Task: estimate the Boltzmann equation in PET-MAD, on a structure that the potential relaxed and DFT didn't result for cesium silver oxide (CsAgO) (space group I4/mmm) (temperature: 300).
Answer: proportion of lattice thermal conductivity due to interband phonon tunnelling at room temperature (Boltzmann transport, machine-learned interatomic potential) 12 %, 4ph share of the total scattering rate of heat-carrying phonons at room temperature (phonon BTE with an ML potential) 13 % and Λ at κ_cum/κL = 0.5 (MLP-based phonon BTE, 300 K) 11.0 nm

Task: estimate the Boltzmann equation in PET-MAD, on a structure that the potential relaxed and DFT didn't result for calcium bromide chloride (space group Pnma) (temperature: 300).
Answer: proportion of lattice thermal conductivity due to interband phonon tunnelling at room temperature (Boltzmann transport, machine-learned interatomic potential) 20 %, 4ph share of the total scattering rate of heat-carrying phonons at room temperature (phonon BTE with an ML potential) 11 % and Λ at κ_cum/κL = 0.5 (MLP-based phonon BTE, 300 K) 10.9 nm

Q: What does Boltzmann equation in PET-MAD, on a structure that the potential relaxed and DFT didn't give for huntite-type YAB (temperature: 300)?
A: The proportion of lattice thermal conductivity due to interband phonon tunnelling at room temperature (Boltzmann transport, machine-learned interatomic potential) is 7 %, the 4ph share of the total scattering rate of heat-carrying phonons at room temperature (phonon BTE with an ML potential) is 7 %, the Λ at κ_cum/κL = 0.5 (MLP-based phonon BTE, 300 K) is 17.1 nm, the lattice thermal conductivity κa at room temperature (Boltzmann transport, ML potential) is 8.15 W/m-K, the bb component of the lattice thermal conductivity tensor at room temperature (BTE with MLIP force constants) is 8.15 W/m-K and the phonon thermal conductivity along the c axis at room temperature from the BTE with an ML potential is 10.06 W/m-K.
Experiment gives it a thermal conductivity of 11.591 W/(m K) (single crystal, along c).

Task: estimate the Boltzmann equation in PET-MAD, on a structure that the potential relaxed and DFT didn't result for Na3Ba2TaO6 (space group Fddd) (temperature: 300).
Answer: proportion of lattice thermal conductivity due to interband phonon tunnelling at room temperature (Boltzmann transport, machine-learned interatomic potential) 27 %, 4ph share of the total scattering rate of heat-carrying phonons at room temperature (phonon BTE with an ML potential) 8 % and Λ at κ_cum/κL = 0.5 (MLP-based phonon BTE, 300 K) 7.1 nm

Q: What does Boltzmann equation in PET-MAD, on a structure that the potential relaxed and DFT didn't give for scandium indium gallium oxide (Sc₂InGa₃O₉) (space group P6₃cm) (temperature: 300)?
A: The proportion of lattice thermal conductivity due to interband phonon tunnelling at room temperature (Boltzmann transport, machine-learned interatomic potential) is 6 %, the 4ph share of the total scattering rate of heat-carrying phonons at room temperature (phonon BTE with an ML potential) is 6 % and the Λ at κ_cum/κL = 0.5 (MLP-based phonon BTE, 300 K) is 53.0 nm.

Task: estimate the Boltzmann equation in PET-MAD, on a structure that the potential relaxed and DFT didn't result for ZnBrCl (space group Pna2₁) (temperature: 300).
Answer: proportion of lattice thermal conductivity due to interband phonon tunnelling at room temperature (Boltzmann transport, machine-learned interatomic potential) 13 %, 4ph share of the total scattering rate of heat-carrying phonons at room temperature (phonon BTE with an ML potential) 24 % and Λ at κ_cum/κL = 0.5 (MLP-based phonon BTE, 300 K) 11.7 nm

Task: estimate the Boltzmann equation in PET-OMat, on a structure that the potential relaxed and DFT didn't result for CeZnAsN (space group P4/nmm) (temperature: 300).
Answer: proportion of lattice thermal conductivity due to interband phonon tunnelling at room temperature (Boltzmann transport, machine-learned interatomic potential) 3 %, 4ph share of the total scattering rate of heat-carrying phonons at room temperature (phonon BTE with an ML potential) 7 % and Λ at κ_cum/κL = 0.5 (MLP-based phonon BTE, 300 K) 14.1 nm

Task: estimate the Boltzmann equation in PET-MAD, on a structure that the potential relaxed and DFT didn't result for CuGa2Ge2P5 (space group C2) (temperature: 300).
Answer: proportion of lattice thermal conductivity due to interband phonon tunnelling at room temperature (Boltzmann transport, machine-learned interatomic potential) 0.0 %, 4ph share of the total scattering rate of heat-carrying phonons at room temperature (phonon BTE with an ML potential) 11 % and Λ at κ_cum/κL = 0.5 (MLP-based phonon BTE, 300 K) 330.1 nm

Q: What does Boltzmann equation in PET-MAD, on a structure that the potential relaxed and DFT didn't give for rubidium gold oxide (RbAuO₂) (space group Cmcm) (temperature: 300)?
A: The proportion of lattice thermal conductivity due to interband phonon tunnelling at room temperature (Boltzmann transport, machine-learned interatomic potential) is 3 %, the 4ph share of the total scattering rate of heat-carrying phonons at room temperature (phonon BTE with an ML potential) is 14 % and the Λ at κ_cum/κL = 0.5 (MLP-based phonon BTE, 300 K) is 9.5 nm.

Task: estimate the Boltzmann equation in PET-MAD, on a structure that the potential relaxed and DFT didn't result for Al₂SrGeO₆ (space group Cmcm) (temperature: 300).
Answer: proportion of lattice thermal conductivity due to interband phonon tunnelling at room temperature (Boltzmann transport, machine-learned interatomic potential) 3 %, 4ph share of the total scattering rate of heat-carrying phonons at room temperature (phonon BTE with an ML potential) 3 % and Λ at κ_cum/κL = 0.5 (MLP-based phonon BTE, 300 K) 30.4 nm

Q: What does Boltzmann equation in PET-MAD, on a structure that the potential relaxed and DFT didn't give for P2-type sodium cobalt oxide (temperature: 300)?
A: The proportion of lattice thermal conductivity due to interband phonon tunnelling at room temperature (Boltzmann transport, machine-learned interatomic potential) is 1 %, the 4ph share of the total scattering rate of heat-carrying phonons at room temperature (phonon BTE with an ML potential) is 9 % and the Λ at κ_cum/κL = 0.5 (MLP-based phonon BTE, 300 K) is 43.8 nm.

Task: estimate the Boltzmann equation in PET-MAD, on a structure that the potential relaxed and DFT didn't result for bismuth aluminum oxide (BiAlO₄) (space group I4₁md) (temperature: 300).
Answer: proportion of lattice thermal conductivity due to interband phonon tunnelling at room temperature (Boltzmann transport, machine-learned interatomic potential) 4 %, 4ph share of the total scattering rate of heat-carrying phonons at room temperature (phonon BTE with an ML potential) 4 % and Λ at κ_cum/κL = 0.5 (MLP-based phonon BTE, 300 K) 46.3 nm